ωB97M-V/SMD//B3LYP-D4 gives the aqueous cleavage of the Zn-O bond of Zn(OH)(H2O)2-OZn(OH)(H2O)2 (a cluster model of an oxide of In, Ga, Zn or Sn, such as IGZO or ITO) by HF2⁻ with NH4⁺ (3 further explicit waters, etchant at 1 mol/L, its parts already together, a path on which the metal first binds the new group) (remark: this method missed its lab check; the change with temperature is unreliable; the metal has fewer neighbors than in many solids, so may react far more easily than its film; the metal may hold too few waters; ωB97M-V's barriers on metals are below measured ones; forms with a further bridge, which can be much lower, were left out) a Gibbs energy barrier at 80 °C (largest rise from the reactants or any minimum reached first, even off the path) of 64.0 kJ/mol and a log10 of the Eyring rate per bond in s⁻¹ (80 °C, 1 mol/L of preassociated etchant) of 3.4.
ωB97M-V/SMD//B3LYP-D4 gives aqueous H2O2/F⁻ oxidation of the Ge-Si bond in a GeH(OH)2-SiH3 cluster representing SiGe (3 further explicit waters, etchant at 1 mol/L, its parts already together, multistep oxidation) (remark: this method missed its lab check; the change with temperature is unreliable; ωB97M-V's barriers for Ge and SiGe are far above those from measured etch rates) a Gibbs energy barrier at 80 °C (largest rise from the reactants or any minimum reached first) of 75.9 kJ/mol and a log10 of the Eyring rate per bond in s⁻¹ (80 °C, 1 mol/L of preassociated etchant) of 1.6.
ωB97M-V/SMD//B3LYP-D4 predicts that the aqueous cleavage of the Si-H bond of Si(OSiH3)(SiH3)2-H (a cluster model of silicon's native oxide) by HF with H3O⁺ (3 further explicit waters, etchant at 1 mol/L, its parts already together, associative path) (remark: this method missed its lab check; the change with temperature is unreliable) has a Gibbs energy barrier at 80 °C (largest rise from the reactants or any minimum reached first) of 92.7 kJ/mol and a log10 of the Eyring rate per bond in s⁻¹ (80 °C, 1 mol/L of preassociated etchant) of -0.8.
ωB97M-V/SMD//B3LYP-D4 gives the aqueous cleavage of the Si-Si bond of SiF3-Si(OH)3 (a cluster model of silicon) by OH⁻ (3 further explicit waters, etchant at 1 mol/L, associative path) (remark: this method missed its lab check; the change with temperature is unreliable) a Gibbs energy barrier at 80 °C (largest rise from the reactants or any minimum reached first) of 87.6 kJ/mol and a log10 of the Eyring rate per bond in s⁻¹ (80 °C, 1 mol/L of etchant) of -0.1.
ωB97M-V/SMD//B3LYP-D4 gives NH3-promoted Si–N hydrolysis of the silicon nitride model cluster Si(NHSiH3)2(NH2)-NHSiH3 in water (3 further explicit waters, etchant at 1 mol/L, associative path) (remark: this method missed its lab check; the change with temperature is unreliable; ωB97M-V's Si-N barriers are far below those from measured etch rates) a Gibbs energy barrier at 80 °C (largest rise from the reactants or any minimum reached first) of 82.9 kJ/mol and a log10 of the Eyring rate per bond in s⁻¹ (80 °C, 1 mol/L of etchant) of 0.6.
ωB97M-V/SMD//B3LYP-D4 predicts that the splitting of the B(OH)2-OSi(OH)3 cluster (borosilicate glass model) at its B-O linkage by F⁻ in aqueous medium (1 further explicit water, etchant at 1 mol/L, associative path) (remark: this method missed its lab check; the change with temperature is unreliable; with so few waters the barrier may be far off) has a Gibbs energy barrier at 80 °C (largest rise from the reactants or any minimum reached first) of 76.7 kJ/mol and a log10 of the Eyring rate per bond in s⁻¹ (80 °C, 1 mol/L of etchant) of 1.5.
ωB97M-V/SMD//B3LYP-D4 gives F⁻-induced Si–Si bond scission in the silicon model cluster SiH(SiH3)2–SiH3 in water (2 further explicit waters, etchant at 1 mol/L, associative path) (remark: this method missed its lab check; the change with temperature is unreliable) a Gibbs energy barrier at 80 °C (largest rise from the reactants or any minimum reached first) of 103.1 kJ/mol and a log10 of the Eyring rate per bond in s⁻¹ (80 °C, 1 mol/L of etchant) of -2.4.
ωB97M-V/SMD//B3LYP-D4 predicts that Ge–Ge bond scission in Ge(GeH3)3-GeH3 (Ge cluster model) by aqueous OH⁻ in the presence of N(CH3)4⁺ (3 further explicit waters, etchant at 1 mol/L, its parts already together, direct path with no adduct) (remark: this method missed its lab check; the change with temperature is unreliable; ωB97M-V's barriers for Ge and SiGe are far above those from measured etch rates) has a Gibbs energy barrier at 80 °C (largest rise from the reactants or any minimum reached first) of 120.9 kJ/mol and a log10 of the Eyring rate per bond in s⁻¹ (80 °C, 1 mol/L of preassociated etchant) of -5.0.
ωB97M-V/SMD//B3LYP-D4 predicts that the acid (H3O⁺) hydrolysis of the Zr–O bond of the Zr silicate cluster model ZrF3–OSi(OH)3 in water (3 further explicit waters, etchant at 1 mol/L, hydrolysis) (remark: this method missed its lab check; the change with temperature is unreliable; B3LYP-D4 and ωB97M-V disagree, so the saddle may be misplaced; the metal has fewer neighbors than in many solids, so may react far more easily than its film; the metal may hold too few waters; ωB97M-V's barriers on metals are below measured ones; forms with a further bridge, which can be much lower, were left out) has a Gibbs energy barrier at 80 °C (largest rise from the reactants or any minimum reached first) of 5.0 kJ/mol, a log10 of the Eyring rate per bond in s⁻¹ (80 °C, 1 mol/L of etchant) of 12.1, a Gibbs energy barrier at 160 °C (largest rise from the reactants or any minimum reached first) of 5.5 kJ/mol and a log10 of the Eyring rate per bond in s⁻¹ (160 °C, 1 mol/L of etchant) of 12.3.
ωB97M-V/SMD//B3LYP-D4 gives aqueous-phase scission of the tungsten–oxygen bond in WO2(OH)-OWO2OH (a molecular model for WO3) by the F⁻ ion (1 further explicit water, etchant at 1 mol/L, a path on which the metal first binds the new group) (remark: this method missed its lab check; the change with temperature is unreliable; rough, as its top isn't a saddle; the metal has fewer neighbors than in many solids, so may react far more easily than its film; the metal may hold too few waters; with so few waters the barrier may be far off; ωB97M-V's barriers on metals are below measured ones; forms with a further bridge, which can be much lower, were left out) a Gibbs energy barrier at 80 °C (largest rise from the reactants or any minimum reached first) of 40.6 kJ/mol and a log10 of the Eyring rate per bond in s⁻¹ (80 °C, 1 mol/L of etchant) of 6.9.
ωB97M-V/SMD//B3LYP-D4 gives the aqueous cleavage of the Si-As bond of SiF3-AsH2 (a cluster model of arsenic-doped silicon) by water (3 further explicit waters, in pure water, associative path) (remark: this method missed its lab check; the change with temperature is unreliable) a Gibbs energy barrier at 80 °C (largest rise from the reactants or any minimum reached first) of 64.6 kJ/mol, a log10 of the Eyring rate per bond in s⁻¹ (80 °C, in pure water) of 3.3, a Gibbs energy barrier at 160 °C (largest rise from the reactants or any minimum reached first) of 77.9 kJ/mol and a log10 of the Eyring rate per bond in s⁻¹ (160 °C, in pure water) of 3.6.
ωB97M-V/SMD//B3LYP-D4 gives the aqueous oxidation of the Ga-As bond of Ga(OH)2(H2O)-AsH2 (a cluster model of GaAs) by Cl2 (3 further explicit waters, etchant at 1 mol/L, multistep oxidation) (remark: this method missed its lab check; the change with temperature is unreliable; rough, as its top isn't a saddle; the metal has fewer neighbors than in many solids, so may react far more easily than its film; the metal may hold too few waters; ωB97M-V's barriers on metals are below measured ones) a Gibbs energy barrier at 80 °C (largest rise from the reactants or any minimum reached first) of 21.5 kJ/mol and a log10 of the Eyring rate per bond in s⁻¹ (80 °C, 1 mol/L of etchant) of 9.7.
ωB97M-V/SMD//B3LYP-D4 gives the aqueous cleavage of the Si-O bond of Si(OSiH3)2(OH)-OH (a cluster model of SiO2) by H2F3⁻ (3 further explicit waters, etchant at 1 mol/L, associative path) (remark: this method missed its lab check; the change with temperature is unreliable) a Gibbs energy barrier at 80 °C (largest rise from the reactants or any minimum reached first) of 57.4 kJ/mol and a log10 of the Eyring rate per bond in s⁻¹ (80 °C, 1 mol/L of etchant) of 4.4.
ωB97M-V/SMD//B3LYP-D4 gives the aqueous cleavage of the Si-Si bond of SiH(OH)-SiH2 in the ring SiH(OH)(SiH2)5 (a cluster model of amorphous silicon) by OH⁻ (3 further explicit waters, etchant at 1 mol/L, associative path) (remark: this method missed its lab check; the change with temperature is unreliable) a Gibbs energy barrier at 80 °C (largest rise from the reactants or any minimum reached first) of 55.5 kJ/mol and a log10 of the Eyring rate per bond in s⁻¹ (80 °C, 1 mol/L of etchant) of 4.7.
ωB97M-V/SMD//B3LYP-D4 gives the In-N hydrolysis step in acidic wet etching of InN (modeled by the InF2(H2O)-NHIn(OH)2(H2O) cluster) with aqueous H3O⁺ (3 further explicit waters, etchant at 1 mol/L, hydrolysis) (remark: this method missed its lab check; the change with temperature is unreliable; the metal has fewer neighbors than in many solids, so may react far more easily than its film; the metal may hold too few waters; ωB97M-V's barriers on metals are below measured ones; forms with a further bridge, which can be much lower, were left out) a Gibbs energy barrier at 80 °C (largest rise from the reactants or any minimum reached first) of 76.4 kJ/mol, a log10 of the Eyring rate per bond in s⁻¹ (80 °C, 1 mol/L of etchant) of 1.6, a Gibbs energy barrier at 160 °C (largest rise from the reactants or any minimum reached first) of 76.2 kJ/mol and a log10 of the Eyring rate per bond in s⁻¹ (160 °C, 1 mol/L of etchant) of 3.8.
ωB97M-V/SMD//B3LYP-D4 predicts that Si-Ge bond breaking by HF2⁻(aq) in SiGe modeled as a Si(GeH3)(OH)F-GeH3 cluster (3 further explicit waters, etchant at 1 mol/L, associative path) (remark: this method missed its lab check; the change with temperature is unreliable; the vibrations don't confirm a saddle; ωB97M-V's barriers for Ge and SiGe are far above those from measured etch rates) has a Gibbs energy barrier at 80 °C (largest rise from the reactants or any minimum reached first) of 45.5 kJ/mol and a log10 of the Eyring rate per bond in s⁻¹ (80 °C, 1 mol/L of etchant) of 6.1.
ωB97M-V/SMD//B3LYP-D4 predicts that Si-O bond cleavage in Si(OSiH3)2(OH)-OH by OH⁻(aq), with Si(OSiH3)2(OH)-OH as a model cluster for SiO2 (3 further explicit waters, etchant at 1 mol/L, associative path) (remark: this method missed its lab check; the change with temperature is unreliable) has a Gibbs energy barrier at 80 °C (largest rise from the reactants or any minimum reached first) of 57.0 kJ/mol and a log10 of the Eyring rate per bond in s⁻¹ (80 °C, 1 mol/L of etchant) of 4.4.
ωB97M-V/SMD//B3LYP-D4 predicts that the aqueous cleavage of the Si-C bond of Si(OH)2-CH2 in the ring Si(OH)2CH2(SiH2CH2) (a cluster model of SiC or SiCO) by HF2⁻ (3 further explicit waters, etchant at 1 mol/L, associative path) (remark: this method missed its lab check; the change with temperature is unreliable) has a Gibbs energy barrier at 80 °C (largest rise from the reactants or any minimum reached first) of 87.0 kJ/mol and a log10 of the Eyring rate per bond in s⁻¹ (80 °C, 1 mol/L of etchant) of 0.0.
ωB97M-V/SMD//B3LYP-D4 gives aqueous-phase scission of the scandium–nitrogen bond in ScF2(H2O)-NHSc(OH)2(H2O) (a molecular model for ScN) by the F⁻ ion (3 further explicit waters, etchant at 1 mol/L, a path on which the metal first binds the new group) (remark: this method missed its lab check; the change with temperature is unreliable; the metal has fewer neighbors than in many solids, so may react far more easily than its film; the metal may hold too few waters; ωB97M-V's barriers on metals are below measured ones; forms with a further bridge, which can be much lower, were left out) a Gibbs energy barrier at 80 °C (largest rise from the reactants or any minimum reached first) of 46.8 kJ/mol and a log10 of the Eyring rate per bond in s⁻¹ (80 °C, 1 mol/L of etchant) of 5.9.
ωB97M-V/SMD//B3LYP-D4 predicts that the SiH2(GeH3)-GeH3 + HO2⁻ reaction in aqueous solution (Si–Ge bond oxidation, SiGe cluster model) (no further explicit waters, etchant at 1 mol/L, multistep oxidation) (remark: this method missed its lab check; the change with temperature is unreliable; another path, with a much lower barrier, may be taken instead; with so few waters the barrier may be far off; ωB97M-V's barriers for Ge and SiGe are far above those from measured etch rates) has a Gibbs energy barrier at 80 °C (largest rise from the reactants or any minimum reached first) of 34.8 kJ/mol and a log10 of the Eyring rate per bond in s⁻¹ (80 °C, 1 mol/L of etchant) of 7.7.
ωB97M-V/SMD//B3LYP-D4 gives the aqueous-phase oxidation by the ClO⁻ anion of the Si-Si bond in Si(OH)F-Si on a silicon (100) surface modeled by an edge of a ten-atom silicon cage with H termination (3 further explicit waters, etchant at 1 mol/L, multistep oxidation) (remark: this method missed its lab check; the change with temperature is unreliable; rough, as its top isn't a saddle; only the oxidant's O transfer was searched, and its Cl transfer may be much faster) a Gibbs energy barrier at 80 °C (largest rise from the reactants or any minimum reached first) of 33.2 kJ/mol and a log10 of the Eyring rate per bond in s⁻¹ (80 °C, 1 mol/L of etchant) of 8.0.
ωB97M-V/SMD//B3LYP-D4 predicts that water-induced rupture of the Si–Si bond in the model SiGe cluster Si(OH)3-Si(GeH3)3 in aqueous medium (3 further explicit waters, in pure water, direct path with no adduct) (remark: this method missed its lab check; the change with temperature is unreliable) has a Gibbs energy barrier at 80 °C (largest rise from the reactants or any minimum reached first) of 93.4 kJ/mol, a log10 of the Eyring rate per bond in s⁻¹ (80 °C, in pure water) of -0.9, a Gibbs energy barrier at 160 °C (largest rise from the reactants or any minimum reached first) of 107.9 kJ/mol and a log10 of the Eyring rate per bond in s⁻¹ (160 °C, in pure water) of -0.1.
ωB97M-V/SMD//B3LYP-D4 predicts that Si-O bond breaking by H2PO4⁻(aq) in SiO2 modeled as a Si(OSiH3)(OH)F-OSiH3 cluster (3 further explicit waters, etchant at 1 mol/L, associative path) (remark: this method missed its lab check; the change with temperature is unreliable) has a Gibbs energy barrier at 80 °C (largest rise from the reactants or any minimum reached first) of 49.7 kJ/mol, a log10 of the Eyring rate per bond in s⁻¹ (80 °C, 1 mol/L of etchant) of 5.5, a Gibbs energy barrier at 160 °C (largest rise from the reactants or any minimum reached first) of 66.5 kJ/mol and a log10 of the Eyring rate per bond in s⁻¹ (160 °C, 1 mol/L of etchant) of 4.9.
ωB97M-V/SMD//B3LYP-D4 predicts that H3PO4-promoted Si–N hydrolysis of the silicon nitride model cluster SiF3-NHSiF3 in water (3 further explicit waters, etchant at 1 mol/L, associative path) (remark: this method missed its lab check; the change with temperature is unreliable; ωB97M-V's Si-N barriers are far below those from measured etch rates) has a Gibbs energy barrier at 80 °C (largest rise from the reactants or any minimum reached first) of 44.9 kJ/mol, a log10 of the Eyring rate per bond in s⁻¹ (80 °C, 1 mol/L of etchant) of 6.2, a Gibbs energy barrier at 160 °C (largest rise from the reactants or any minimum reached first) of 60.2 kJ/mol and a log10 of the Eyring rate per bond in s⁻¹ (160 °C, 1 mol/L of etchant) of 5.7.
ωB97M-V/SMD//B3LYP-D4 gives HCl attack on an Al(OH)2(H2O)-AsH2 cluster representing AlAs with Al–As bond rupture in aqueous medium (3 further explicit waters, etchant at 1 mol/L, its parts already together, direct path with no adduct) (remark: this method missed its lab check; the change with temperature is unreliable; the metal has fewer neighbors than in many solids, so may react far more easily than its film; the metal may hold too few waters; ωB97M-V's barriers on metals are below measured ones) a Gibbs energy barrier at 80 °C (largest rise from the reactants or any minimum reached first, even off the path) of 51.7 kJ/mol and a log10 of the Eyring rate per bond in s⁻¹ (80 °C, 1 mol/L of preassociated etchant) of 5.2.
ωB97M-V/SMD//B3LYP-D4 gives the aqueous cleavage of the Si-O bond of Si(OH)3-OAs(OH)2 (a cluster model of arsenic-doped oxide) by HF with HCl (3 further explicit waters, etchant at 1 mol/L, its parts already together, associative path) (remark: this method missed its lab check; the change with temperature is unreliable) a Gibbs energy barrier at 80 °C (largest rise from the reactants or any minimum reached first) of 53.2 kJ/mol and a log10 of the Eyring rate per bond in s⁻¹ (80 °C, 1 mol/L of preassociated etchant) of 5.0.
ωB97M-V/SMD//B3LYP-D4 predicts that Ge-Si bond breaking by NH2O⁻(aq) in SiGe modeled as a GeH(SiH3)2-SiH3 cluster (3 further explicit waters, etchant at 1 mol/L, direct path with no adduct) (remark: this method missed its lab check; the change with temperature is unreliable; ωB97M-V's barriers for Ge and SiGe are far above those from measured etch rates) has a Gibbs energy barrier at 80 °C (largest rise from the reactants or any minimum reached first) of 141.8 kJ/mol and a log10 of the Eyring rate per bond in s⁻¹ (80 °C, 1 mol/L of etchant) of -8.1.
ωB97M-V/SMD//B3LYP-D4 gives HF attack on an InF2(H2O)-NHIn(OH)2(H2O) cluster representing InN with In–N bond rupture in aqueous medium (3 further explicit waters, etchant at 1 mol/L, a path on which the metal first binds the new group) (remark: this method missed its lab check; the change with temperature is unreliable; the metal has fewer neighbors than in many solids, so may react far more easily than its film; the metal may hold too few waters; ωB97M-V's barriers on metals are below measured ones; forms with a further bridge, which can be much lower, were left out) a Gibbs energy barrier at 80 °C (largest rise from the reactants or any minimum reached first) of 78.1 kJ/mol and a log10 of the Eyring rate per bond in s⁻¹ (80 °C, 1 mol/L of etchant) of 1.3.
ωB97M-V/SMD//B3LYP-D4 gives the Ge-O hydrolysis step in acidic wet etching of GeO2 (modeled by the Ge(OH)3-OGe(OH)3 cluster) with aqueous H3O⁺ (6 further explicit waters, etchant at 1 mol/L, associative path) (remark: this method missed its lab check; the change with temperature is unreliable; probably too high, as the hydronium must stay beside the bond) a Gibbs energy barrier at 80 °C (largest rise from the reactants or any minimum reached first) of 54.7 kJ/mol, a log10 of the Eyring rate per bond in s⁻¹ (80 °C, 1 mol/L of etchant) of 4.8, a Gibbs energy barrier at 160 °C (largest rise from the reactants or any minimum reached first) of 73.7 kJ/mol and a log10 of the Eyring rate per bond in s⁻¹ (160 °C, 1 mol/L of etchant) of 4.1.
ωB97M-V/SMD//B3LYP-D4 predicts that HCl attack on an Al(OH)2(H2O)-PH2 cluster representing AlP with Al–P bond rupture in aqueous medium (3 further explicit waters, etchant at 1 mol/L, its parts already together, a path on which the metal first binds the new group) (remark: this method missed its lab check; the change with temperature is unreliable; the metal has fewer neighbors than in many solids, so may react far more easily than its film; the metal may hold too few waters; ωB97M-V's barriers on metals are below measured ones) has a Gibbs energy barrier at 80 °C (largest rise from the reactants or any minimum reached first) of 46.8 kJ/mol and a log10 of the Eyring rate per bond in s⁻¹ (80 °C, 1 mol/L of preassociated etchant) of 5.9.
ωB97M-V/SMD//B3LYP-D4 predicts that OH⁻-induced Si–Si cleavage of Si(SiH3)F2-SiH3 in water (cluster model for Si) (2 further explicit waters, etchant at 1 mol/L, associative path) (remark: this method missed its lab check; the change with temperature is unreliable) has a Gibbs energy barrier at 80 °C (largest rise from the reactants or any minimum reached first) of 43.9 kJ/mol and a log10 of the Eyring rate per bond in s⁻¹ (80 °C, 1 mol/L of etchant) of 6.4.
ωB97M-V/SMD//B3LYP-D4 predicts that the aqueous Si(SiH3)3–Cl + H2O reaction (Si–Cl cleavage, cluster model of Si following a halogen etch) (1 further explicit water, in pure water, direct path with no adduct) (remark: this method missed its lab check; the change with temperature is unreliable; rough, as its top isn't a saddle; a lower path may exist) has a Gibbs energy barrier at 80 °C (largest rise from the reactants or any minimum reached first) of 92.0 kJ/mol, a log10 of the Eyring rate per bond in s⁻¹ (80 °C, in pure water) of -0.7, a Gibbs energy barrier at 160 °C (largest rise from the reactants or any minimum reached first) of 103.2 kJ/mol and a log10 of the Eyring rate per bond in s⁻¹ (160 °C, in pure water) of 0.5.